According to DFT-HSE06, interstitial Ar in alpha-quartz GeO2 [P3121] (remark: the guest may have taken a host atom's site) has a nearest-neighbor Ar-Ge distance (charge state +2) of 2.91 Å.